DFT results

formula; space group; system; method; remark; result
MoVS4; P-6m2; -; r2SCAN; doubtful: it includes the strain energy of another functional's geometry; formation energy -0.99 eV/atom
GaAlCu2O4; P-31m; -; MACE-MPA-0 (machine-learned potential); -; V/N 10.9 Å^3/atom
Co3Fe3S8; R-3m; (0001) plane strained biaxially by +1.5%; SevenNet-0 (machine-learned potential); -; V/N 15.0 Å^3/atom
AlB2-type hafnium diboride; -; -; PBEsol; without LO-TO splitting; ω_max(Γ) 826 cm-1